Calculated properties

formula & system & functional & remark & energy of the heaped or upright form less the flat-lying form [eV] \\
\hline
Ru5/Ru(0001) & non-reacted adsorption configuration & PBEsol & the same calculation in r2SCAN+rVV10 missed its lab check & 1.59 \\